Calculated properties

Boltzmann equation in r2SCAN+U run on TiGeO4 (Cmmm), temperature: 300 finished: average lattice thermal conductivity at 300 K (r2SCAN+U) = 22.3 W m-1 K-1, lattice thermal conductivity along the least conductive direction at 300 K (BTE, r2SCAN+U) = 15.80 W m-1 K-1, lattice thermal conductivity anisotropy κ_max/κ_min at 300 K (r2SCAN+U, BTE) = 2.03, average phonon linewidth-to-frequency ratio at 300 K from the Boltzmann transport equation with r2SCAN+U = 1.99 %, off-diagonal share of the phonon thermal conductivity at 300 K in an r2SCAN+U BTE calculation = 2.07 %